DFT results

| Crystal | Space group | System | Functional | Remark | Result |
|---|---|---|---|---|---|
| Mg₄Pd₂GaAl | P6̄m2 | - | r2SCAN+SOC | doubtful | density of states within about 0.4 eV of the Fermi level 0.262 states/eV per atom |
| In2Se | P21/m | - | SOGGA | - | density of states within about 0.4 eV of the Fermi level 0.307 states/eV per atom |
| Pd₄In₃ | R3̄ | Ag_In, 1 out of 12 | DFT-HSE06 | - | density of states within about 0.4 eV of the Fermi level 0.315 states/eV per atom |
| Fe₂Sn₃Pb | Fmm2 | - | DFT-PBEsol | - | density of states within about 0.4 eV of the Fermi level 0.684 states/eV per atom; spin polarisation near the Fermi level -30.06 %; largest spin moment on one atom 1.732 μB |
| Ca3La2 | R-3m | neutral Ca vacancy (next to 9 Ca and 3 La), 35-atom cell | DFT-r2SCAN | - | density of states within about 0.4 eV of the Fermi level 1.300 states/eV per atom |
| TiPtSi₂ | Pmn2₁ | Ge_Si (next to 4 Pt, 3 Si and 3 Ti), 1 out of 16 | DFT-r2SCAN | - | density of states within about 0.4 eV of the Fermi level 0.438 states/eV per atom |
| Sr₃Al₂Sn₄ | C2/m | In_Al, 1 out of 6 | WC | - | density of states within about 0.4 eV of the Fermi level 0.242 states/eV per atom |
| CaLa₂Zn | Immm | neutral La_Zn, 36 atoms per supercell | DFT-r2SCAN | - | density of states within about 0.4 eV of the Fermi level 1.002 states/eV per atom |
| D03 Fe₃Ga | - | Zn_Ga, 1 out of 8 | DFT-PBEsol | - | density of states within about 0.4 eV of the Fermi level 1.013 states/eV per atom; spin polarisation near the Fermi level -24.94 %; net spin moment of the cell 47.79 μB; largest spin moment on one atom 2.390 μB |
| Ti₂GaC MAX phase | - | In_Ti, 1 out of 16 | DFT-HSE06 | - | density of states within about 0.4 eV of the Fermi level 0.258 states/eV per atom |
| MgZn2-type KAg₂ | - | - | DFT-HSE06 | - | density of states within about 0.4 eV of the Fermi level 0.231 states/eV per atom |
| Sc₂W₂C₃ | P1̄ | Mo_W, 1 out of 10 | DFT-r2SCAN | - | density of states within about 0.4 eV of the Fermi level 0.333 states/eV per atom |
| EuPt2 | Fd-3m | Co substituting for Pt, 1 in 16 | DFT-PBEsol | - | density of states within about 0.4 eV of the Fermi level 2.712 states/eV per atom; spin polarisation near the Fermi level 76.13 %; largest spin moment on one atom 6.777 μB |
| Mg₃RhCu₂ | P3̄m1 | neutral Mg_Cu, 36 atoms per supercell | r2SCAN+D3(BJ)-ATM | - | density of states within about 0.4 eV of the Fermi level 0.391 states/eV per atom |
| PdAg₈ | I4/mmm | - | DFT-r2SCAN | - | density of states within about 0.4 eV of the Fermi level 0.246 states/eV per atom |
| W₂Ru₃Ir₃ | Pm | neutral W_Ir (site 1 of 3), 32 atoms per supercell | HSEsol | - | density of states within about 0.4 eV of the Fermi level 0.410 states/eV per atom |